* BiSbTeSe2 (R3m): phonons at Γ and the response to a field (r2SCAN+rVV10) total (electronic + ionic) dielectric constant passed to AMSET 76.5, effective polar phonon frequency in energy units 20 meV